First-principles data

At the DFT (LDA) level, indium gallium phosphide (In2GaP3) (space group No. 44) shows a calculated VBM–CBM gap of 0.62 eV.